Q: What does r2SCAN+rVV10 give for Sn₂PtS₃Se₃ (P3m1, trigonal)?
A: The average electron effective mass is 0.41 m_e.

Task: estimate the HSE06 result for MgZn₂Se₃ (magnesium zinc selenide) (P6₃mc, hexagonal).
Answer: average electron effective mass 0.15 m_e

Task: estimate the r2SCAN result for YInSe₂ (yttrium indium selenide) (R-3m, rhombohedral).
Answer: average electron effective mass 0.71 m_e

Task: estimate the HSE06 result for FeKCsGeTe₄ (I222, orthorhombic).
Answer: average electron effective mass 0.52 m_e

Task: estimate the LDA result for SrCdAsI (R-3m).
Answer: average electron effective mass 0.11 m_e

Task: estimate the revTPSS result for TiRuFeGe (titanium ruthenium iron germanide) (F-43m, cubic) (remark: doubtful: the gap is so narrow that the bands may be inverted).
Answer: average electron effective mass 1.16 m_e

Task: estimate the r2SCAN result for Ba₃Lu₄O₉ (barium lutetium oxide) (R32, rhombohedral).
Answer: average electron effective mass 0.59 m_e

Task: estimate the SCAN result for KNbTe₂ (potassium niobium telluride) (P-6m2, hexagonal) (remark: doubtful).
Answer: average electron effective mass 0.47 m_e

Q: What does PBEsol give for ZrSn2N4 (R3m)?
A: The average electron effective mass is 0.17 m_e.

Task: estimate the AK13 result for CaSrC₄N₄S₄ (C2, monoclinic) (remark: doubtful).
Answer: average electron effective mass 5.25 m_e

Task: estimate the TM result for SrBe₂P₂ (strontium beryllium phosphide) (I4/mmm, tetragonal).
Answer: average electron effective mass 0.38 m_e

Task: estimate the r2SCAN result for Zn₂SrCs₂SeS₃ (Cm, monoclinic).
Answer: average electron effective mass 0.30 m_e

Q: What does r2SCAN give for SbInO₃ (Pna2₁, orthorhombic)?
A: The average electron effective mass is 1.34 m_e.

Q: What does PBEsol give for Sr₃Sc₄O₉ (strontium scandium oxide) (R-3m, rhombohedral)?
A: The average electron effective mass is 0.57 m_e.

Q: What does r2SCAN give for intermetallic Ti₂Pt₂InBi (I-42d, tetragonal) (remark: doubtful)?
A: The average electron effective mass is 0.70 m_e.

Task: estimate the PBEsol result for MgCaSrPAs (Cmc2₁, orthorhombic).
Answer: average electron effective mass 0.32 m_e

Q: What does PBEsol give for InGaSSe (Pmn21)?
A: The average electron effective mass is 0.23 m_e.

Q: What does r2SCAN give for MgHgZn₂S₄ (magnesium mercury zinc sulfide) (R3m, rhombohedral)?
A: The average electron effective mass is 0.18 m_e.

Q: What does PBEsol give for Zn₄SeS₂Te (Cm, monoclinic)?
A: The average electron effective mass is 0.13 m_e.

Task: estimate the HISS result for Cu₂MnI₄ (copper manganese iodide) (I-42m, tetragonal).
Answer: average electron effective mass 0.29 m_e

Task: estimate the r2SCAN result for Tl₂YLaTe₂S₂ (P2/m, monoclinic).
Answer: average electron effective mass 0.94 m_e

Q: What does r2SCAN+rVV10 give for Cd₂Sn₂SeTe₃ (Pm, monoclinic)?
A: The average electron effective mass is 0.24 m_e.

Q: What does r2SCAN give for In₂NaI₂Cl (C2/c, monoclinic) (remark: doubtful)?
A: The average electron effective mass is 0.41 m_e.

Task: estimate the HSEsol result for SrH₄O₂Br₂ (C2/m, monoclinic).
Answer: average electron effective mass 0.44 m_e